Simulation summary

The Sc(B) defect in c-BAs (charge-state-specific ground-state geometry) was studied in HSE06 (remark: not checked against measurements), where its change in formation energy at a hydrostatic volume change of -1.5% (charge 0) equals 252 meV, its change in formation energy at a hydrostatic volume change of +1.5% (charge 0) equals -249 meV, its change in formation energy at -2% biaxial strain in the (001) plane in the most favourable orientation (charge 0) equals 485 meV, its change in formation energy at +2% biaxial strain in the (001) plane in the most favourable orientation (charge 0) equals -532 meV, its change in formation energy at -1% strain under uniaxial stress along [110] in the most favourable orientation (charge 0) equals 40 meV and its change in formation energy at +1% strain under uniaxial stress along [110] in the most favourable orientation (charge 0) equals -209 meV.
N(O)-Sr(Hf) in polar orthorhombic HfO2 (Pca21) (charge-state-specific ground-state geometry) was studied in HSE06 (remark: the supercell may bias an open shell's anisotropy; not checked against measurements), where its change in formation energy at a hydrostatic volume change of -1.5% (charge 0) equals 341 meV, its change in formation energy at a hydrostatic volume change of +1.5% (charge 0) equals -336 meV, its change in formation energy at -2% biaxial strain in the (001) plane (charge 0) equals 456 meV, its change in formation energy at +2% biaxial strain in the (001) plane (charge 0) equals -469 meV, its change in formation energy at -1% strain under uniaxial stress along [100] (charge 0) equals 95 meV and its change in formation energy at +1% strain under uniaxial stress along [100] (charge 0) equals -95 meV.
Na(Mg)-Na(Mg) in MgO (Fm-3m) (charge-state-specific ground-state geometry) was studied in HSE06 (remark: the pair may not be bound; not checked against measurements), where its change in formation energy at a hydrostatic volume change of -1.5% (charge -2, Fermi level at the valence band top) equals 198 meV, its change in formation energy at a hydrostatic volume change of +1.5% (charge -2, Fermi level at the valence band top) equals -197 meV, its change in formation energy at -2% biaxial strain in the (001) plane in the most favourable orientation (charge -2, Fermi level at the valence band top) equals 254 meV, its change in formation energy at +2% biaxial strain in the (001) plane in the most favourable orientation (charge -2, Fermi level at the valence band top) equals -421 meV, its change in formation energy at -1% strain under uniaxial stress along [110] in the most favourable orientation (charge -2, Fermi level at the valence band top) equals 12 meV and its change in formation energy at +1% strain under uniaxial stress along [110] in the most favourable orientation (charge -2, Fermi level at the valence band top) equals -190 meV.
Within HSE06, Sb on Si's site next to interstitial C in diamond cubic Si (Fd-3m) (in its lowest form at each charge) is found to have a change in formation energy at a hydrostatic volume change of -1.5% (charge 0) of 172 meV, a change in formation energy at a hydrostatic volume change of +1.5% (charge 0) of -168 meV, a change in formation energy at -2% biaxial strain in the (001) plane in the most favourable orientation (charge 0) of -106 meV, a change in formation energy at +2% biaxial strain in the (001) plane in the most favourable orientation (charge 0) of -485 meV, a change in formation energy at -1% strain under uniaxial stress along [110] in the most favourable orientation (charge 0) of -62 meV and a change in formation energy at +1% strain under uniaxial stress along [110] in the most favourable orientation (charge 0) of -120 meV.
Within HSE06, Cl(C)-P(C) in 4H-SiC (charge-state-specific ground-state geometry) (remark: not checked against measurements) is found to have a change in formation energy at a hydrostatic volume change of -1.5% (charge 0) of 568 meV, a change in formation energy at a hydrostatic volume change of +1.5% (charge 0) of -558 meV, a change in formation energy at -2% biaxial strain in the (001) plane (charge 0) of 1342 meV, a change in formation energy at +2% biaxial strain in the (001) plane (charge 0) of -1390 meV, a change in formation energy at -1% strain under uniaxial stress along [100] in the most favourable orientation (charge 0) of 221 meV and a change in formation energy at +1% strain under uniaxial stress along [100] in the most favourable orientation (charge 0) of -304 meV.
Within HSE06, the Pt(Ge) defect in alpha-Ge (charge-state-specific ground-state geometry) (remark: the spin is unsure) is found to have a change in formation energy at a hydrostatic volume change of -1.5% (charge 0) of -14 meV, a change in formation energy at a hydrostatic volume change of +1.5% (charge 0) of 13 meV, a change in formation energy at -2% biaxial strain in the (001) plane in the most favourable orientation (charge 0) of -342 meV, a change in formation energy at +2% biaxial strain in the (001) plane in the most favourable orientation (charge 0) of -122 meV, a change in formation energy at -1% strain under uniaxial stress along [110] in the most favourable orientation (charge 0) of -78 meV and a change in formation energy at +1% strain under uniaxial stress along [110] in the most favourable orientation (charge 0) of -68 meV.
The Pd(Ga) defect in cubic GaAs (charge-state-specific ground-state geometry) was studied in HSE06 (remark: the spin is unsure), where its change in formation energy at a hydrostatic volume change of -1.5% (charge +1, Fermi level at the valence band top) equals -1 meV, its change in formation energy at a hydrostatic volume change of +1.5% (charge +1, Fermi level at the valence band top) equals 0 meV, its change in formation energy at -2% biaxial strain in the (001) plane in the most favourable orientation (charge +1, Fermi level at the valence band top) equals -5 meV, its change in formation energy at +2% biaxial strain in the (001) plane in the most favourable orientation (charge +1, Fermi level at the valence band top) equals 10 meV, its change in formation energy at -1% strain under uniaxial stress along [110] in the most favourable orientation (charge +1, Fermi level at the valence band top) equals 9 meV and its change in formation energy at +1% strain under uniaxial stress along [110] in the most favourable orientation (charge +1, Fermi level at the valence band top) equals 3 meV.
Ga on Si's site next to S on O's site in α-quartz SiO2 (P3221) (in its lowest form at each charge) was studied in HSE06 (remark: not checked against measurements), where its change in formation energy at a hydrostatic volume change of -1.5% (charge -1, Fermi level at the valence band top) equals 96 meV, its change in formation energy at a hydrostatic volume change of +1.5% (charge -1, Fermi level at the valence band top) equals -93 meV, its change in formation energy at -2% biaxial strain in the (001) plane (charge -1, Fermi level at the valence band top) equals 264 meV, its change in formation energy at +2% biaxial strain in the (001) plane (charge -1, Fermi level at the valence band top) equals -256 meV, its change in formation energy at -1% strain under uniaxial stress along [100] in the most favourable orientation (charge -1, Fermi level at the valence band top) equals 34 meV and its change in formation energy at +1% strain under uniaxial stress along [100] in the most favourable orientation (charge -1, Fermi level at the valence band top) equals -103 meV.
La(Zr)-Ti(Hf) in HfZrO4 (Pc) (ordered alloy, lowest-energy configuration for each charge state) was studied in HSE06 (remark: the pair may not be bound; the supercell may bias an open shell's anisotropy; not checked against measurements), where its change in formation energy at a hydrostatic volume change of -1.5% (charge -3, Fermi level at the valence band top) equals 358 meV, its change in formation energy at a hydrostatic volume change of +1.5% (charge -3, Fermi level at the valence band top) equals -334 meV, its change in formation energy at -2% biaxial strain in the (001) plane (charge -3, Fermi level at the valence band top) equals 506 meV, its change in formation energy at +2% biaxial strain in the (001) plane (charge -3, Fermi level at the valence band top) equals -495 meV, its change in formation energy at -1% strain under uniaxial stress along [100] (charge -3, Fermi level at the valence band top) equals 13 meV and its change in formation energy at +1% strain under uniaxial stress along [100] (charge -3, Fermi level at the valence band top) equals -16 meV.
Within HSE06, F(O)-v(Zr) in zircon-type ZrSiO4 (charge-state-specific ground-state geometry) (remark: not checked against measurements) is found to have a change in formation energy at a hydrostatic volume change of -1.5% (charge -3, Fermi level at the valence band top) of 198 meV, a change in formation energy at a hydrostatic volume change of +1.5% (charge -3, Fermi level at the valence band top) of -240 meV, a change in formation energy at -2% biaxial strain in the (001) plane (charge -3, Fermi level at the valence band top) of 105 meV, a change in formation energy at +2% biaxial strain in the (001) plane (charge -3, Fermi level at the valence band top) of -351 meV, a change in formation energy at -1% strain under uniaxial stress along [100] in the most favourable orientation (charge -3, Fermi level at the valence band top) of 30 meV and a change in formation energy at +1% strain under uniaxial stress along [100] in the most favourable orientation (charge -3, Fermi level at the valence band top) of -82 meV.
Within HSE06, Be on Ga's site next to Cl on O's site in β-Ga2O3 (C2/m) (in its lowest form at each charge) (remark: the supercell may bias an open shell's anisotropy; not checked against measurements) is found to have a change in formation energy at a hydrostatic volume change of -1.5% (charge +1, Fermi level at the valence band top) of 56 meV, a change in formation energy at a hydrostatic volume change of +1.5% (charge +1, Fermi level at the valence band top) of -56 meV, a change in formation energy at +2% biaxial strain in the (001) plane (charge +1, Fermi level at the valence band top) of 57 meV, a change in formation energy at -1% strain under uniaxial stress along [100] (charge +1, Fermi level at the valence band top) of 15 meV and a change in formation energy at +1% strain under uniaxial stress along [100] (charge +1, Fermi level at the valence band top) of -16 meV.
Within HSE06, Sc on Zr's site next to Ta on Zr's site in monoclinic ZrO2 (P21/c) (in its lowest form at each charge) (remark: not checked against measurements) is found to have a change in formation energy at a hydrostatic volume change of -1.5% (charge 0) of -81 meV, a change in formation energy at a hydrostatic volume change of +1.5% (charge 0) of 81 meV, a change in formation energy at -2% biaxial strain in the (001) plane (charge 0) of -190 meV, a change in formation energy at +2% biaxial strain in the (001) plane (charge 0) of 154 meV, a change in formation energy at -1% strain under uniaxial stress along [100] (charge 0) of -23 meV and a change in formation energy at +1% strain under uniaxial stress along [100] (charge 0) of 25 meV.
Within HSE06, the Mg(Ge) defect in alpha-quartz GeO2 (charge-state-specific ground-state geometry) (remark: the supercell may bias an open shell's anisotropy; not checked against measurements) is found to have a change in formation energy at a hydrostatic volume change of -1.5% (charge -1, Fermi level at the valence band top) of 34 meV, a change in formation energy at a hydrostatic volume change of +1.5% (charge -1, Fermi level at the valence band top) of -40 meV, a change in formation energy at -2% biaxial strain in the (001) plane (charge -1, Fermi level at the valence band top) of 88 meV, a change in formation energy at +2% biaxial strain in the (001) plane (charge -1, Fermi level at the valence band top) of -131 meV, a change in formation energy at -1% strain under uniaxial stress along [100] in the most favourable orientation (charge -1, Fermi level at the valence band top) of -4 meV and a change in formation energy at +1% strain under uniaxial stress along [100] in the most favourable orientation (charge -1, Fermi level at the valence band top) of -38 meV.
Within HSE06, Hf(Al)-Zn(Al) in w-AlN (charge-state-specific ground-state geometry) (remark: not checked against measurements) is found to have a change in formation energy at a hydrostatic volume change of -1.5% (charge 0) of 232 meV, a change in formation energy at a hydrostatic volume change of +1.5% (charge 0) of -226 meV, a change in formation energy at -2% biaxial strain in the (001) plane (charge 0) of 552 meV, a change in formation energy at +2% biaxial strain in the (001) plane (charge 0) of -566 meV, a change in formation energy at -1% strain under uniaxial stress along [100] in the most favourable orientation (charge 0) of 95 meV and a change in formation energy at +1% strain under uniaxial stress along [100] in the most favourable orientation (charge 0) of -104 meV.
Within HSE06, C(As)-Sn(In) in CuAu-I ordered InGaAs2 (ordered alloy, lowest-energy configuration for each charge state) (remark: not checked against measurements) is found to have a change in formation energy at a hydrostatic volume change of -1.5% (charge 0) of -184 meV, a change in formation energy at a hydrostatic volume change of +1.5% (charge 0) of 177 meV, a change in formation energy at -2% biaxial strain in the (001) plane (charge 0) of -236 meV, a change in formation energy at +2% biaxial strain in the (001) plane (charge 0) of 226 meV, a change in formation energy at -1% strain under uniaxial stress along [100] of the tetragonal cell in the most favourable orientation (charge 0) of -66 meV and a change in formation energy at +1% strain under uniaxial stress along [100] of the tetragonal cell in the most favourable orientation (charge 0) of 47 meV.
Within HSE06, Be on Ga's site next to interstitial Be in wurtzite GaN (P63mc) (in its lowest form at each charge) (remark: not checked against measurements) is found to have a change in formation energy at a hydrostatic volume change of -1.5% (charge +1, Fermi level at the valence band top) of -37 meV, a change in formation energy at a hydrostatic volume change of +1.5% (charge +1, Fermi level at the valence band top) of 33 meV, a change in formation energy at -2% biaxial strain in the (001) plane (charge +1, Fermi level at the valence band top) of -40 meV, a change in formation energy at +2% biaxial strain in the (001) plane (charge +1, Fermi level at the valence band top) of 153 meV, a change in formation energy at -1% strain under uniaxial stress along [100] in the most favourable orientation (charge +1, Fermi level at the valence band top) of 7 meV and a change in formation energy at +1% strain under uniaxial stress along [100] in the most favourable orientation (charge +1, Fermi level at the valence band top) of 27 meV.
Within HSE06, Y(Hf)-v(O) in zircon-type HfSiO4 (charge-state-specific ground-state geometry) (remark: the pair may not be bound; the supercell may bias an open shell's anisotropy; not checked against measurements) is found to have a change in formation energy at a hydrostatic volume change of -1.5% (charge -2, Fermi level at the valence band top) of 142 meV, a change in formation energy at a hydrostatic volume change of +1.5% (charge -2, Fermi level at the valence band top) of -161 meV, a change in formation energy at -2% biaxial strain in the (001) plane (charge -2, Fermi level at the valence band top) of 116 meV, a change in formation energy at +2% biaxial strain in the (001) plane (charge -2, Fermi level at the valence band top) of -206 meV, a change in formation energy at -1% strain under uniaxial stress along [100] in the most favourable orientation (charge -2, Fermi level at the valence band top) of -10 meV and a change in formation energy at +1% strain under uniaxial stress along [100] in the most favourable orientation (charge -2, Fermi level at the valence band top) of -80 meV.
Within HSE06, Mg(Al)-Si(Al) in α-Al2O3 (R-3c) (charge-state-specific ground-state geometry) (remark: the supercell may bias an open shell's anisotropy; not checked against measurements) is found to have a change in formation energy at a hydrostatic volume change of -1.5% (charge +1, Fermi level at the valence band top) of 62 meV, a change in formation energy at a hydrostatic volume change of +1.5% (charge +1, Fermi level at the valence band top) of -64 meV, a change in formation energy at -2% biaxial strain in the (001) plane (charge +1, Fermi level at the valence band top) of 196 meV, a change in formation energy at +2% biaxial strain in the (001) plane (charge +1, Fermi level at the valence band top) of -20 meV, a change in formation energy at -1% strain under uniaxial stress along [100] in the most favourable orientation (charge +1, Fermi level at the valence band top) of 30 meV and a change in formation energy at +1% strain under uniaxial stress along [100] in the most favourable orientation (charge +1, Fermi level at the valence band top) of -4 meV.
O(C)-v(C) in cubic diamond (C) (charge-state-specific ground-state geometry) was studied in HSE06 (remark: the spin is unsure), where its change in formation energy at a hydrostatic volume change of -1.5% (charge -1, Fermi level at the valence band top) equals 93 meV, its change in formation energy at a hydrostatic volume change of +1.5% (charge -1, Fermi level at the valence band top) equals -104 meV, its change in formation energy at -2% biaxial strain in the (001) plane in the most favourable orientation (charge -1, Fermi level at the valence band top) equals -178 meV, its change in formation energy at +2% biaxial strain in the (001) plane in the most favourable orientation (charge -1, Fermi level at the valence band top) equals -657 meV, its change in formation energy at -1% strain under uniaxial stress along [110] in the most favourable orientation (charge -1, Fermi level at the valence band top) equals -136 meV and its change in formation energy at +1% strain under uniaxial stress along [110] in the most favourable orientation (charge -1, Fermi level at the valence band top) equals -205 meV.
Within HSE06, the P(Se) defect in zincblende ZnSe (charge-state-specific ground-state geometry) (remark: not checked against measurements) is found to have a change in formation energy at a hydrostatic volume change of -1.5% (charge -1, Fermi level at the valence band top) of -30 meV, a change in formation energy at a hydrostatic volume change of +1.5% (charge -1, Fermi level at the valence band top) of 27 meV, a change in formation energy at -2% biaxial strain in the (001) plane in the most favourable orientation (charge -1, Fermi level at the valence band top) of -92 meV, a change in formation energy at +2% biaxial strain in the (001) plane in the most favourable orientation (charge -1, Fermi level at the valence band top) of -66 meV, a change in formation energy at -1% strain under uniaxial stress along [110] in the most favourable orientation (charge -1, Fermi level at the valence band top) of -53 meV and a change in formation energy at +1% strain under uniaxial stress along [110] in the most favourable orientation (charge -1, Fermi level at the valence band top) of -18 meV.
Ca(Y)-H(i) in cubic Y2O3 (Ia-3) (charge-state-specific ground-state geometry) was studied in HSE06 (remark: not checked against measurements), where its change in formation energy at a hydrostatic volume change of -1.5% (charge 0) equals 60 meV, its change in formation energy at a hydrostatic volume change of +1.5% (charge 0) equals -63 meV, its change in formation energy at -2% biaxial strain in the (001) plane in the most favourable orientation (charge 0) equals 2 meV, its change in formation energy at +2% biaxial strain in the (001) plane in the most favourable orientation (charge 0) equals -140 meV, its change in formation energy at -1% strain under uniaxial stress along [110] in the most favourable orientation (charge 0) equals -1 meV and its change in formation energy at +1% strain under uniaxial stress along [110] in the most favourable orientation (charge 0) equals -39 meV.
The Ag(Ga) defect in 3C-GaP (charge-state-specific ground-state geometry) was studied in HSE06 (remark: the spin is unsure; not checked against measurements), where its change in formation energy at a hydrostatic volume change of -1.5% (charge 0) equals 38 meV, its change in formation energy at a hydrostatic volume change of +1.5% (charge 0) equals -39 meV, its change in formation energy at -2% biaxial strain in the (001) plane in the most favourable orientation (charge 0) equals -98 meV, its change in formation energy at +2% biaxial strain in the (001) plane in the most favourable orientation (charge 0) equals -139 meV, its change in formation energy at -1% strain under uniaxial stress along [110] in the most favourable orientation (charge 0) equals -10 meV and its change in formation energy at +1% strain under uniaxial stress along [110] in the most favourable orientation (charge 0) equals -69 meV.
The P(Te) defect in zincblende ZnTe (charge-state-specific ground-state geometry) was studied in HSE06 (remark: not checked against measurements), where its change in formation energy at a hydrostatic volume change of -1.5% (charge -1, Fermi level at the valence band top) equals -96 meV, its change in formation energy at a hydrostatic volume change of +1.5% (charge -1, Fermi level at the valence band top) equals 91 meV, its change in formation energy at -2% biaxial strain in the (001) plane (charge -1, Fermi level at the valence band top) equals -179 meV, its change in formation energy at +2% biaxial strain in the (001) plane (charge -1, Fermi level at the valence band top) equals 15 meV, its change in formation energy at -1% strain under uniaxial stress along [110] (charge -1, Fermi level at the valence band top) equals -77 meV and its change in formation energy at +1% strain under uniaxial stress along [110] (charge -1, Fermi level at the valence band top) equals 3 meV.
Al(Si)-O(N) in sinoite (Si2N2O) (charge-state-specific ground-state geometry) was studied in HSE06 (remark: not checked against measurements), where its change in formation energy at a hydrostatic volume change of -1.5% (charge 0) equals 38 meV, its change in formation energy at a hydrostatic volume change of +1.5% (charge 0) equals -45 meV, its change in formation energy at -2% biaxial strain in the (001) plane (charge 0) equals 86 meV, its change in formation energy at +2% biaxial strain in the (001) plane (charge 0) equals -143 meV, its change in formation energy at -1% strain under uniaxial stress along [100] (charge 0) equals 38 meV and its change in formation energy at +1% strain under uniaxial stress along [100] (charge 0) equals -42 meV.
The Te(O) defect in bixbyite In2O3 (Ia-3) (charge-state-specific ground-state geometry) was studied in HSE06 (remark: not checked against measurements), where its change in formation energy at a hydrostatic volume change of -1.5% (charge +2, Fermi level at the valence band top) equals 381 meV, its change in formation energy at a hydrostatic volume change of +1.5% (charge +2, Fermi level at the valence band top) equals -375 meV, its change in formation energy at -2% biaxial strain in the (001) plane in the most favourable orientation (charge +2, Fermi level at the valence band top) equals 305 meV, its change in formation energy at +2% biaxial strain in the (001) plane in the most favourable orientation (charge +2, Fermi level at the valence band top) equals -625 meV, its change in formation energy at -1% strain under uniaxial stress along [110] in the most favourable orientation (charge +2, Fermi level at the valence band top) equals 26 meV and its change in formation energy at +1% strain under uniaxial stress along [110] in the most favourable orientation (charge +2, Fermi level at the valence band top) equals -145 meV.
The Au(Sn) defect in rutile SnO2 (charge-state-specific ground-state geometry) was studied in HSE06 (remark: the supercell may bias an open shell's anisotropy; a doubtful electronic state; not checked against measurements), where its change in formation energy at a hydrostatic volume change of -1.5% (charge 0) equals -11 meV, its change in formation energy at a hydrostatic volume change of +1.5% (charge 0) equals 9 meV, its change in formation energy at -2% biaxial strain in the (001) plane (charge 0) equals -120 meV, its change in formation energy at -1% strain under uniaxial stress along [100] (charge 0) equals -12 meV and its change in formation energy at +1% strain under uniaxial stress along [100] (charge 0) equals 11 meV.